Computed values

transition-state theory on rev-vdW-DF2//r²SCAN+rVV10 predicts that the reaction CH3S* + H2 → MeSH + H* at a full inhibitor layer of methanethiol (bound by MeSH → CH3S* + ½ H2; 6.2 per nm²) on bare (100) face of TiN (1.78 nm² periodic slab, gas held at 10 Pa) (remark: r2SCAN+rVV10 missed its lab check on layers' densities and losses) has an Arrhenius activation energy of the surface reaction starting from the adsorbed state at 250 °C of 0.86 eV, a common logarithm of the forward reaction rate coefficient (per second, from the adsorbed state) at 250 °C of 4.6, a log10(k_−1/s⁻¹) for the reverse step at 250 °C of 11.1, an Arrhenius activation energy for desorption of the gaseous product at 250 °C of 0.77 eV, a log10 of the desorption rate constant of the gaseous product in s⁻¹ at 250 °C of 9.5 and a base-10 logarithm of the reactive sticking coefficient, 250 °C of -12.6.

transition-state theory on r²SCAN+rVV10 gives the reaction Ru(tmm)(CO)3 → Ru(tmm)(CO)2* + CO* (Ru(tmm)(CO)3 = tricarbonyl(trimethylenemethane)ruthenium) at a full inhibitor layer of isopropanol (bound by iPrOH → C3H7O* + ½ H2; 3.4 per nm²) on bare copper(111) (1.48 nm² periodic slab, gas held at 10 Pa) (remark: not checked against measurements; from a constrained structure, not a true saddle; the inhibitors move aside, over an unknown barrier; the top may be a constrained point on the way into the layer; with estimated vibrations) an Arrhenius activation energy of the surface reaction starting from the adsorbed state at 250 °C of 1.10 eV, a log10(ν / s⁻¹) of the reaction out of the adsorbed state at 250 °C of 12.1, a common logarithm of the forward reaction rate coefficient (per second, from the adsorbed state) at 250 °C of 1.5, a log10(k_−1/s⁻¹) for the reverse step at 250 °C of 7.9 and a log10 of the forward turnover frequency in s⁻¹ at 250 °C, neglecting the reverse reaction of -8.2.

transition-state theory on optB88-vdW//r²SCAN+rVV10 gives the reaction Ru(C6H6)(chd·H)* + H2 → Ru(chd·H)(H2)* + C6H6 (with the co-reactant's H-H bond parted) on amorphous WO3 with 4.1 OH per nm² (a model of tungsten's native oxide), carrying the product of O-H* + Ru(C6H6)(chd) → O-Ru(C6H6)(chd·H)* (1.46 nm² periodic slab, gas held at 10 Pa) (remark: not checked against measurements; a higher saddle may lie on the way; a lower path may exist; an unconfirmed saddle; one patch of a glass that a learned potential made; with estimated vibrations) an Arrhenius activation energy of the surface reaction starting from the adsorbed state at 250 °C of 0.33 eV, a common logarithm of the forward reaction rate coefficient (per second, from the adsorbed state) at 250 °C of 8.3 and a base-10 logarithm of the reactive sticking coefficient, 250 °C of -3.5.

transition-state theory on rev-vdW-DF2//r²SCAN+rVV10 gives the reaction Mo(PhEt)2 → Mo(PhEt)* + PhEt (Mo(PhEt)2 = bis(ethylbenzene)molybdenum) on amorphous InGaZnO4 film surface with an areal OH density of 6.9/nm² (1.16 nm² periodic slab, gas held at 10 Pa) (remark: this method missed its lab check on sticking probabilities; a lower path may exist; an electron probably moves on adsorption; crowded by its periodic images; one patch of a glass that a learned potential made; the slab has a lower form) an Arrhenius activation energy of the surface reaction starting from the adsorbed state at 250 °C of 1.54 eV and a common logarithm of the forward reaction rate coefficient (per second, from the adsorbed state) at 250 °C of -1.6.

transition-state theory on optB88-vdW//r²SCAN+rVV10 gives the reaction [C2H3O2]* + MoO2Cl2 → Cl* + [C2H3O2]MoO2Cl* at a full inhibitor layer of acetic acid (bound by AcOH + OH* → C2H3O2* + H2O; 4.1 per nm²) on amorphous MoO3 with 4.1 OH/nm² (model of the native oxide on Mo) (1.46 nm² periodic slab, gas held at 10 Pa) (remark: not checked against measurements; a structure isn't fully relaxed; from a constrained structure, not a true saddle; one patch of a glass that a learned potential made; the reference layer relaxed to a lower form; with estimated vibrations) an Arrhenius activation energy of the surface reaction starting from the adsorbed state at 400 °C of 0.93 eV, a common logarithm of the forward reaction rate coefficient (per second, from the adsorbed state) at 400 °C of 6.3, a log10(k_−1/s⁻¹) for the reverse step at 400 °C of 6.2 and a log10 of the forward turnover frequency in s⁻¹ at 400 °C, neglecting the reverse reaction of -1.9.

transition-state theory on rev-vdW-DF2//r²SCAN+rVV10 predicts that the reaction O-[C3H9Si]* + Hf(NMe2)4 → O-Hf(NMe2)3* + [C3H9Si]NMe2 (Hf(NMe2)4 = tetrakis(dimethylamido)hafnium) at a full inhibitor layer of (dimethylamino)trimethylsilane (bound by SiMe3(NMe2) → SiC3H9* + C2H6N*; 1.1 per nm²) on Ru(0001) + (2×2)-O_hcp at θ = 1/4 (1.76 nm² periodic slab, gas held at 10 Pa) (remark: not checked against measurements; a higher saddle may lie on the way; an unconfirmed saddle; with estimated vibrations) has an Arrhenius activation energy of the surface reaction starting from the adsorbed state at 250 °C of 0.83 eV, a common logarithm of the forward reaction rate coefficient (per second, from the adsorbed state) at 250 °C of 1.7, a log10(k_−1/s⁻¹) for the reverse step at 250 °C of -4.5 and a base-10 logarithm of the reactive sticking coefficient, 250 °C of -10.3.

transition-state theory on optB88-vdW//r²SCAN+rVV10 gives the reaction [C2H4S2]H* + Hf(NMe2)4 → [C2H4S2]Hf(NMe2)3* + HNMe2 (Hf(NMe2)4 = tetrakis(dimethylamido)hafnium) at a full inhibitor layer of 1,2-ethanedithiol (bound by ethanedithiol + OH* → C2H5S2* + H2O; 3.3 per nm²) on amorphous HfO2 film surface with an areal OH density of 6.7/nm² (1.19 nm² periodic slab, gas held at 10 Pa) (remark: not checked against measurements; one patch of a glass that a learned potential made; with estimated vibrations) an Arrhenius activation energy of the surface reaction starting from the adsorbed state at 250 °C of 0.33 eV, a common logarithm of the forward reaction rate coefficient (per second, from the adsorbed state) at 250 °C of 9.9, a log10(k_−1/s⁻¹) for the reverse step at 250 °C of 8.0, a log10 of the desorption rate constant of the gaseous product in s⁻¹ at 250 °C of 13.0 and a base-10 logarithm of the reactive sticking coefficient, 250 °C of -1.1.

transition-state theory on rev-vdW-DF2//r²SCAN+rVV10 gives the reaction Mo(cht)(CO)2* + H2 → Mo(cht)(CO)2(H2) (which leaves the surface) on AlN(0001), with NH2 on three in four of the top Al atoms and NH3 on the rest, carrying the product of Mo(cht)(CO)3 → Mo(cht)(CO)2* + CO (1.00 nm² periodic slab, gas held at 10 Pa) (remark: not checked against measurements; a higher saddle may lie on the way; an unconfirmed saddle; the polar slab has an unscreened field) an Arrhenius activation energy of the surface reaction starting from the adsorbed state at 250 °C of 0.65 eV, a common logarithm of the forward reaction rate coefficient (per second, from the adsorbed state) at 250 °C of 5.3 and a base-10 logarithm of the reactive sticking coefficient, 250 °C of -7.1.